Calculated properties

When Mo1 Nb1 Re1 S8 W1 in Pmm2 (-1% isotropic strain within the (010) plane) is calculated with r2SCAN+D3(BJ), the longest distance from W to its first shell of neighbours is 2.411 Å and the strain normal to the (010) plane is 0.183 %.
We ran r²SCAN on WGeSi in Cm (+1% uniaxial strain along [010]) and found that its longest distance from W to its first shell of neighbours is 2.717 Å and its mean transverse strain is -0.137 %.
When Mo1 Ta1 W1 in Fmm2 (+0.8% isotropic strain within the (001) plane) is calculated with LDA, the longest distance from W to its first shell of neighbours is 2.776 Å and the strain normal to the (001) plane is -0.733 %.
We ran LDA on Mo1 O6 W1 in Imma (uniaxially strained by +2.4% along [001]) and found that its longest distance from W to its first shell of neighbours is 1.888 Å and its mean transverse strain is -0.407 %.